Calculated properties

Q: What does ωB97X-D3(BJ) give for the gas-phase ligand exchange MoCl4 + GeH4 → MoHCl3 + GeH3Cl?
A: The Mo-H distance (new bond in the first product) is 1.65 Å, the Mo-H Mayer bond order (new bond in the first product) is 0.98, the Hirshfeld charge on the Mo in the first product is 0.57 e, the Ge-Cl distance (new bond in the second product) is 2.15 Å, the Ge-Cl Mayer bond order (new bond in the second product) is 1.01 and the Hirshfeld charge on the Ge in the second product is 0.33 e.

Task: estimate the PBE0-D3(BJ) on r2SCAN+rVV10 geometries result for the reaction Si-Si + H2 → Si-H + H-Si of one molecule with one Si-Si bond in amorphous Si₄₄O₆₆ (SiOₓ, x = 1.5) (d(Si–Si) = 2.36 Å, bond selected for a low-lying TS and product, attacked Si bonded to 2 O + 2 Si, leaving Si bonded to 2 O + 2 Si, angles 100°, 101°, 108° to the bond) (remark: the same calculation in r2SCAN+rVV10 missed its lab check on reaction energies; the glass is a bond-switching model).
Answer: reaction energy (from the free gas and the empty glass, negative if favourable) -0.81 eV